Crystal  Symmetry  Theory  Remark  E$_{form}$ [eV atom⁻¹]
Sn$_{6}$CuNi$_{5}$  P-3m1  r2SCAN meta-GGA  -  -0.17
manganic phosphate (MnPO$_{4}$)  Cmcm  DFT (PBEsol)  doubtful: it includes the strain energy of another functional's geometry  -2.04
Mn$_{3}$Sm$_{2}$Si$_{5}$  Ibam  DFT (PBE)  -  -0.56
NiFe$_{3}$Na$_{3}$O$_{8}$  R-3m  DFT (PBEsol)  doubtful  -1.42